First-principles data

PbHgS2 [P3m1] by DFT-PBE => hole mass (harmonic mean over directions) 0.727 m_e
Al4Te2SeS [P3m1] by PBE+D3(BJ) => hole mass (harmonic mean over directions) 0.386 m_e